Calculations on the reaction Ru(dmbd)(CO)3 → Ru(dmbd)(CO)2* + CO (Ru(dmbd)(CO)3 = tricarbonyl(2,3-dimethylbutadiene)ruthenium) at a full inhibitor layer of acetic acid (bound by AcOH + OH* → C2H3O2* + H2O; 0.7 per nm²) on methylated amorphous SiO₂ as a model for SiOCH, with 2.8 Si–CH₃ nm⁻² and 1.4 OH nm⁻² (supercell area 1.45 nm², p_gas = 10 Pa) with transition-state theory on optB88-vdW//r²SCAN+rVV10 (remark: not checked against measurements; an unconfirmed saddle; one patch of a glass that a learned potential made; the slab may have a lower form; with estimated vibrations) yield a log10 of the net turnover frequency in s⁻¹ at 150 °C, neglecting competing reactions of -11.7, a log10 of the net turnover frequency in s⁻¹ at 250 °C, neglecting competing reactions of -9.8 and a log10 of the net turnover frequency in s⁻¹ at 350 °C, neglecting competing reactions of -8.5.